formula & symmetry & case & functional & remark & result \\
\hline
α-cristobalite SiO2(101) slab with single (Q3) silanols at a coverage of 4.9 nm⁻² & - & surface O atom (bonded to Si, and to Hf of the adsorbate; 0.3 Å below the adsorbate-free surface's top heavy atom) beside the adsorbed product of the step O-HfCl3* + H2S → O-HfCl2(SH)* + HCl (earlier: HfCl4 binds at O-H and loses Cl as HCl), adsorbed at a surface density of 0.61 × 10¹⁴ per cm² & r2SCAN on r2SCAN+rVV10 geometries & the product may have lower forms & ground-state QTAIM charge of O -1.43 e; atoms-in-molecules (AIM) charge on O with the core vacancy present and its charge counted -0.82 e \\
monoclinic HfO2 & P21/c & Si on Hf's site next to interstitial O, charge -2, on the O site with 3 Hf at 2.04 to 2.14 Å & r²SCAN & - & Bader atomic charge at a single O site (distance to defect centre: 2.8 Å) -1.33 e; Bader atomic charge at a single O site (distance to defect centre: 3.2 Å) -1.36 e; Bader atomic charge at a single O site (distance to defect centre: 3.3 Å) -1.30 e; Bader atomic charge at a single O site (distance to defect centre: 3.8 Å) -1.30 e; Bader atomic charge at a single O site (distance to defect centre: 4.0 Å) -1.48 e; Bader atomic charge at a single O site (distance to defect centre: 4.1 Å) -1.28 e \\